First-principles data

PET-OMat-S (machine-learned potential) gives a (11-20)-oriented surface of SrIr2CuGa4 (R-3m, no. 166) (4.2 Å film) a surface energy of 0.9 J/m².

PET-OMat-S (machine-learned potential) predicts that a (11-20)-oriented surface of CePdSb (P63/mmc, no. 194) (6.8 Å film) has a surface energy of 0.9 J/m².

MACE-MPA-0 (machine-learned potential) predicts that the (11-20) surface of VFeSb (P63/mmc) (6.5 Å film) has a surface energy of 0.9 J/m².

PET-OMat-S (machine-learned potential) predicts that a (10-11)-oriented surface of Ti4In3 (P63/m, no. 176) (7.8 Å film) has a surface energy of 1.3 J/m².

DFT-PBEsol predicts that the (100) surface of BaPt4In6 (I-42m) (10.6 Å film) has a surface energy of 1.4 J/m².

TM predicts that a (110)-oriented surface of BeCu (Pm-3m, no. 221) (3.8 Å film) has a surface energy of 2.3 J/m².

PET-OMat-S (machine-learned potential) predicts that a (100)-oriented surface of NbZnGa (P4/nmm, no. 129) (9.2 Å film) has a surface energy of 1.7 J/m².

DFT (LDA) predicts that a (001)-oriented surface of perovskite YScO3 (5.4 Å film) (remark: doubtful: it includes the strain energy of another functional's geometry) has a surface energy of 1.7 J/m².

DFT-PBEsol gives the (100) surface of Si2CGe (Fmm2) (3.5 Å film) a surface energy of 1.2 J/m².

DFT (r2SCAN) predicts that the (101) surface of Ti4CuBi2 (I4/mcm) (8.7 Å film) has a surface energy of 1.4 J/m².

hybrid DFT (HSE06) predicts that a (100)-oriented surface of EuCuGa3 (I4mm, no. 107) (8.4 Å film) (remark: not the ground state; doubtful: it includes the strain energy of another functional's geometry) has a surface energy of 1.0 J/m².

MACE-MPA-0 (machine-learned potential) predicts that a (100)-oriented surface of Zr2Sn (Pnma, no. 62) (5.9 Å film) has a surface energy of 1.4 J/m².

PET-MAD-S 1.6+D3(BJ) (machine-learned potential) gives the (11-20) surface of Li2BaSrSb2 (P-3m1) (4.8 Å film) a surface energy of 0.7 J/m².

DFT-PBEsol predicts that the (110) surface of Sc2PtPd (Fm-3m) (11.5 Å film) has a surface energy of 1.3 J/m².

mBEEF predicts that a (010)-oriented surface of AgGa2Al3 (C2/m, no. 12) (4.3 Å film) (remark: doubtful: it includes the strain energy of another functional's geometry) has a surface energy of 0.9 J/m².

BEEF-vdW gives the (10-10) surface of Pd2NiSb6 (P-31m) (22.9 Å film) (remark: doubtful: it includes the strain energy of another functional's geometry) a surface energy of 0.7 J/m².

r²SCAN+SOC gives the (101) surface of Mg4HfAg5 (P4/mmm) (12.5 Å film) (remark: doubtful: it includes the strain energy of another functional's geometry) a surface energy of 1.3 J/m².

DFT (LDA) gives the (10-10) surface of NbIrCo (P63/mmc) (10.9 Å film) a surface energy of 3.1 J/m².

MACE-MPA-0 (machine-learned potential) predicts that the (010) surface of Hf2NiGe2 (C2/m) (7.8 Å film) has a surface energy of 1.9 J/m².

DFT-PBEsol gives a (010)-oriented surface of NbRhNi (Amm2, no. 38) (3.6 Å film) a surface energy of 2.7 J/m².

hybrid DFT (HSE06) gives a (110)-oriented surface of PdNi4 (I4/m, no. 87) (12.0 Å film) (remark: doubtful: it includes the strain energy of another functional's geometry) a surface energy of 1.5 J/m².

DFT (r2SCAN) predicts that the (110) surface of Ag4CuAl3 (P2/m) (12.3 Å film) has a surface energy of 0.9 J/m².

DFT (LDA) predicts that the (100) surface of InSeO3F (P21/m) (8.4 Å film) (remark: doubtful: it includes the strain energy of another functional's geometry) has a surface energy of 0.5 J/m².

r²SCAN+rVV10 gives a (001)-oriented surface of La2CrO6 (C2/c, no. 15) (4.0 Å film) a surface energy of 0.9 J/m².

BEEF-vdW predicts that a (001)-oriented surface of K2IrO4 (C2/m, no. 12) (5.8 Å film) (remark: doubtful: it includes the strain energy of another functional's geometry) has a surface energy of 0.4 J/m².

MACE-MPA-0 (machine-learned potential) predicts that the (100) surface of TeSO4 (Ima2) (9.9 Å film) has a surface energy of 0.3 J/m².

HSEsol predicts that the (010) surface of Fe5Si (Cmmm) (11.8 Å film) (remark: doubtful: it includes the strain energy of another functional's geometry) has a surface energy of 2.9 J/m².

DFT-PBEsol gives a (100)-oriented surface of MoSn5 (I4/mcm, no. 140) (10.7 Å film) a surface energy of 0.9 J/m².

DFT-PBEsol gives a (0001)-oriented surface of TiMo2 (P-3m1, no. 164) (8.3 Å film) a surface energy of 3.5 J/m².

DFT (r2SCAN) predicts that a (11-20)-oriented surface of NaMgCuF6 (P312, no. 149) (7.7 Å film) (remark: doubtful: the run may have ended in a false, metastable or unconverged electronic or spin state) has a surface energy of 0.8 J/m².

PET-OMat-S (machine-learned potential) gives the (010) surface of Ba2CaWO6 (C2/m) (8.8 Å film) a surface energy of 1.0 J/m².

DFT (LDA) gives a (11-20)-oriented surface of InGaAl3P5 (R3m, no. 160) (3.9 Å film) (remark: doubtful: it includes the strain energy of another functional's geometry) a surface energy of 0.8 J/m².